First-principles data

At the r²SCAN+rVV10 level, substitutional Al on the Cr site (Al_Cr) in NbCrN (P4/nmm, No. 129) (1/8 substitution) shows a substitution energy of 0.2 eV.
At the r2SCAN meta-GGA level, AuCu3-type USn₃(111) (5.2 Å thick film) (remark: not the ground state; doubtful: it includes the strain energy of another functional's geometry) shows a surface energy of 0.6 J/m².
According to HSE06 hybrid DFT, InAl₃PAs₃ (R3m, No. 160) has a lattice constant a of 4.058 Å, a lattice constant c of 39.71 Å, a density of 3.971 g/cm³, a mean distance to the nearest neighbour of 2.444 Å and a shortest distance between two atoms of 2.358 Å.
At the PET-MAD-S 1.6 (machine-learned potential) level, a neutral Ag antisite on the Pd site (Ag_Pd) in Pd₄Ag₃Te (I4/mmm, No. 139) (32-atom cell, chemical potentials of the pure elements) shows a defect formation energy of 0.4 eV.
At the r²SCAN+D4 level, a neutral Ga antisite on the Sb site (Ga_Sb) in ordered GaAs₀.₈Sb₀.₂ (I4̄, No. 82) (40-atom cell, chemical potentials of the pure elements) (remark: doubtful: it includes the strain energy of another functional's geometry) shows a defect formation energy of 1.7 eV.
According to HSE06 hybrid DFT, Au substituting for Pt (next to 12 Pt) in Pt7Cu (Fm-3m) (1 in 28) has a density of states within about 0.4 eV of the Fermi level of 0.815 states/eV per atom.
According to PET-OMAD-S (machine-learned potential), ordered TiIn₀.₈Al₀.₂(101) (P4/mmm, No. 123) (11.6 Å thick film) has a surface energy of 1.7 J/m².
According to r²SCAN+rVV10, substitutional Sb on the Fe site (Sb_Fe) in Co₂FeAl (Fm3̄m, No. 225) (1/8 substitution) has a substitution energy of 1.3 eV.
According to PET-MAD-S 1.6 (machine-learned potential), a neutral vacant Y site (Va_Y) in YZrN₂ (P4/mmm, No. 123) (32-atom cell, chemical potentials of the pure elements) has a defect formation energy of 4.5 eV.
At the PET-OMat-S (machine-learned potential) level, Cu₃Ag₃Sn₂Sb₂ (Pm, No. 6) shows a bulk modulus of 72 GPa.
At the DFT-LDA level, ZnSn₂Bi(112̄0) (R3m, No. 160) (6.5 Å thick film) shows a work function of 4.4 eV.
According to B3PW91, ScIn2CrO6 (R3) has a volume of 12 Å³ per atom.
According to DFT (PBEsol), Y₂Ir₃Ga (P6₃/mmc, No. 194) has a bulk modulus of 180 GPa.
At the Hartree-Fock level, substitutional Si on the Sb site (Si_Sb) in YSbS₃ (P2₁/m, No. 11) (1/6 substitution) shows a net spin moment of the cell of 1 μB and a largest spin moment on one atom of 0.300 μB.
According to MACE-MPA-0 (machine-learned potential), Na₂AgAuTe₂ (P6̄m2, No. 187) has a volume of 28 Å³ per atom.
According to LAK, cubic perovskite BaMoO₃ has a density of states within about 0.4 eV of the Fermi level of 0.454 states/eV per atom.